DFT results

Calculations on a substitutional Pb impurity at the Al site (10-fold site) in Al3NiRh2TiHf2 [Amm2] (1 out of 9) with vdW-DF yield a density of states within about 0.4 eV of the Fermi energy of 0.488 states/eV per atom.
Calculations on Hf2PbSrO6 [Amm2] with mBJ yield a calculated maximum bandgap in the neighbourhood of the Fermi energy of 4.661 eV and a calculated highest occupied to lowest unoccupied eigenvalue gap of 4.661 eV.
With optB88-vdW, we obtain for a sheet of Sn2PtS6 [C2/m] (2 layers) an electron affinity of 4.92 eV.
Calculations on La2PtAl3 [R-3m] with HSE06 yield a density of states within about 0.4 eV of the Fermi energy of 0.470 states/eV per atom.